Simulation summary

Calculations on an ordered monolayer of the phosphonic acid C2H7O3P (R-PO(OH)2 → RPO3H* + H*, R = ethyl, H* on a surface anion) on pristine (10-10) face of GaN (packing density 4.06 molecules/nm², 2 per supercell) with r²SCAN+rVV10 on rev-vdW-DF2 geometries (remark: this kind of calculation missed its lab check; such changes were mostly too negative; protons moved, so the layer isn't quite the equation's product) yield a change in work function on coating (the step in the vacuum level, with no band bending) of 0.53 eV.